First-principles data

Formula	Symmetry	Case	Functional	Remark	Result
InGa5Se4S2	#8	+2.4% (100) biaxial strain	MACE-MPA-0+D3(BJ) (machine-learned potential)	-	strain-induced change in total energy 4.380 meV per atom; avg. in-plane stress (+ = tension) 1.055 GPa
TiRu3O8	#71	+0.8% (001) biaxial strain	PET-OMat-S (machine-learned potential)	-	strain-induced change in total energy 2.403 meV per atom; avg. in-plane stress (+ = tension) 4.331 GPa
zeta′-Au5Sn	-	-0.8% (10-10) biaxial strain	r2SCAN meta-GGA	doubtful	strain-induced change in total energy 0.729 meV per atom
ordered RbCl0.5Br0.5	#123	+3% (001) biaxial strain	DFT (PBEsol)	-	strain-induced change in total energy 8.012 meV per atom; avg. in-plane stress (+ = tension) 1.270 GPa